Task: estimate the DD-r²SCAN result for interstitial Li adjacent to a Si-for-Hf substitution (Li_i–Si_Hf) in monoclinic hafnium oxide (most stable configuration of each charge state) (remark: not checked against measurements).
Answer: charge-state transition level (+/-) referenced to the VBM 5.14 eV, linear pressure coefficient of ε(+1/-1) − E_VBM 49 meV/GPa and pressure dependence of the (+1/-1) level depth below EC, d(EC − ET)/dP -41 meV/GPa

Task: estimate the HISS result for a F-for-O substitution (F_O) in HZO (Pc) (O site, CN = 1 Hf + 2 Zr, ⟨d⟩ = 2.11 Å, M = 1 μB (q = 0) and 0 μB (q = -1)) (remark: this method missed its lab check).
Answer: charge-state transition level (0/-) referenced to the VBM 6.20 eV and charge-state transition level (0/-) under the CBM 0.30 eV

Q: What does DD-r²SCAN give for a Cd vacancy (V_Cd) in zincblende cadmium telluride (F-43m) (spin magnetic moments of 1 and 0 μB in charge states -1 and -2, respectively) (remark: one charge is never the lowest (negative U))?
A: The charge-state transition level (-/2-) referenced to the VBM is 0.55 eV and the charge-state transition level (-/2-) under the CBM is 1.25 eV.

Q: What does PBEsol on r²SCAN geometries give for an extra Al atom in amorphous La2Hf2O7 (mean over cells' lowest sites) (remark: not checked against measurements; a learned potential made the glass; charge or spin leaves the guest in some cells; a charge between them is left out, as it didn't stay on the guest)?
A: The charge-state transition level (3+/+) referenced to the VBM is 3.10 eV.

Task: estimate the r²SCAN with HSE06 band edges result for Ru on Al's site in GaAl3P4 (P-43m) (an ordered alloy) (remark: less sure for a partly filled d or f shell; a charge may not be stable).
Answer: charge-state transition level (-/2-) referenced to the VBM 2.29 eV and charge-state transition level (-/2-) under the CBM 0.02 eV

Task: estimate the DFT-HSE06 result for a substitutional Te impurity adjacent to a substitutional Te impurity (Te_Si–Te_Si) in silicon-I (most stable configuration of each charge state).
Answer: charge-state transition level (2+/+) referenced to the VBM 0.81 eV, linear pressure coefficient of ε(+2/+1) − E_VBM -11 meV/GPa and pressure dependence of the (+2/+1) level depth below EC, d(EC − ET)/dP -7 meV/GPa

Q: What does DFT-HSE06 give for a Mn-for-Al substitution (Mn_Al) in alpha-alumina (R-3c) (spin magnetic moments of 3 and 4 μB in charge states +1 and 0, respectively)?
A: The charge-state transition level (+/0) referenced to the VBM is 2.67 eV and the charge-state transition level (+/0) under the CBM is 5.44 eV.

Q: What does DFT-HSE06 give for a Ni-for-Al substitution (Ni_Al) in cubic Al4Sb3As (P-43m) (atomically ordered alloy) (remark: spin-orbit coupling matters here, and is left out; less sure for a partly filled d or f shell; this method missed its lab check)?
A: The charge-state transition level (0/-) referenced to the VBM is 0.09 eV and the charge-state transition level (0/-) under the CBM is 1.33 eV.